Simulation summary

Compound  Case  Theory  Remark  Result
bare, unpassivated (0001) surface of the α polymorph of Al2O3  Si atom (bonded to H and 3 N) of intact adsorbed SiH(NMe2)3, adsorption density 0.73 nm⁻²  r2SCAN ΔSCF on r2SCAN+rVV10 geometries  its lab check passed, but had no case like this  EB(Si 2p3/2) (adsorbate-free surface E_vac = 0, calibrated to one experimental line) 107.97 eV
OH-terminated α-quartz SiO2(0001) with 9.7 OH nm⁻² as geminal silanols  -  HSE06 ΔSCF on r2SCAN+rVV10 geometries  its lab check passed, but had no case like this  bulk-like Si 2p3/2 binding energy at about 5 Å depth (vacuum-level reference, calibrated using one measured line) 108.74 eV; bulk-like O 1s binding energy at about 5 Å depth (vacuum-level reference, calibrated using one measured line) 537.98 eV
clean Si(100)-p(2×2) with buckled dimers  surface Si atom (bonded to 3 Si, and to F of the adsorbate; 0.4 Å below the adsorbate-free surface's top heavy atom) beside intact adsorbed TaF5, adsorption density 0.85 nm⁻²  PBEsol ΔSCF on r2SCAN+rVV10 geometries  its lab check passed, but had no case like this; partly dissociated, with a bond stretched by over 18%  EB(Si 2p3/2) (adsorbate-free surface E_vac = 0, calibrated to one experimental line) 105.34 eV; Si 2p3/2 BE shift from the substrate signal 1.00 eV
pristine (010) facet of Pnma NiSi (smallest lattice constant b)  -  PBEsol ΔSCF on r2SCAN+rVV10 geometries  its lab check passed, but had no case like this; the thin slab distorts; the surface is metastable, as it has a lower form  Si 2p3/2 core-level binding energy of interior atoms in the bulk, relative to EF and calibrated against one experimental line 99.77 eV